DFT results

| compound | symmetry | system | functional | remark | result |
|---|---|---|---|---|---|
| Fe₂EuBaO₅ | P4/mmm | - | r2SCAN | - | site magnetic moment (max.) 6.35 μB; saturation magnetic polarisation J_s 0.00 T; Fermi-level spin polarization magnitude 0.00 %; lowest energy among non-FM spin configurations, referenced to FM -169 meV per magnetic atom |
| BaF₂(111)/Mg₄Ta₂O₉(0001) junction | - | - | r2SCAN+rVV10 with HSE06 band edges | - | hole barrier from BaF₂ into Mg₄Ta₂O₉ -2.36 eV; electron barrier from Mg₄Ta₂O₉ into BaF₂ 0.586 eV |
| BAs(110)/rhombohedral Al₂O₃(011̄2) junction | - | - | r2SCAN+rVV10 with HSE06 band edges | - | hole barrier from BAs into Al₂O₃ 4.72 eV; electron barrier from Al₂O₃ into BAs -1.72 eV |
| Fe₂LaBaO₅ | P4/mmm | - | r2SCAN | - | volume per atom 13.6 Å³/atom |
| TiMnN₂ | P4/mmm | partner: MgO(001), face: (0 0 1) | a learned potential, on a structure that it relaxed and DFT didn't | - | work of adhesion at the interface with MgO(001) by machine-learned force field (MLFF-optimised geometry, not DFT-optimised) 2.10 J/m²; wetting ratio with the (001) surface of MgO predicted by a machine-learning force field on a geometry optimised by that force field and not by DFT 0.89 |
| SrTl(100) grown on CuInO₂(011̄2) | - | - | r2SCAN+rVV10 | this method failed a lab check: work of separation | work of separation W_sep 1.49 J/m² |
| MgNb₂O₆(100)/CuBS₂(103) junction | - | - | r2SCAN+rVV10 with HSE06 band edges | - | hole barrier from MgNb₂O₆ into CuBS₂ -2.16 eV; electron barrier from CuBS₂ into MgNb₂O₆ 0.282 eV |
| ScLuO₃ | P6₃cm | - | r2SCAN | - | compression modulus 168 GPa |